DFT results

We ran PBE+D3(BJ) on InSbNP (P3m1, trigonal) (+2% biaxial strain in the (0001) plane) and found that its lattice parameter a is 3.696 angstrom, its c is 7.825 angstrom, its mass per unit volume is 5.052 g/cm3, its mean nearest-neighbor separation is 2.366 angstrom, its shortest P–neighbor distance in the first coordination shell is 2.582 angstrom and its maximum distance from P to its first-shell neighbors is 2.582 angstrom.

When Sn2Si4CGe5 (Cm, monoclinic) (at 6 GPa) is calculated with PET-MAD-S 1.6 (machine-learned potential), the cell volume per atom is 20 A^3/atom.